{"compound": "non-polar orthorhombic Hf0.5Zr0.5O2 (space group Pbcn)", "system": "in-plane lattice fixed to the polar phase's (011) plane at +2% biaxial strain, most stable orientation of this phase, one Hf16Zr16O64 special quasirandom structure", "method": "DFT (LDA)", "remark": "not checked against measurements", "energy relative to the polar orthorhombic Pca2_1 film [meV per formula unit]": 159.6}